Simulation summary

1. melt-quenched amorphous InGaZnO4 (quench rate 270 K/ps), O atom (bonded to 2 In and 1 Ga at 1.82 to 2.20 Å), undefected host, quenched structure no. 2: r2SCAN (remark: such values missed their lab check; a learned potential made the glass) ¹⁷O NMR quadrupolar coupling parameter C_Q 5.56 MHz, EFG tensor asymmetry 0.45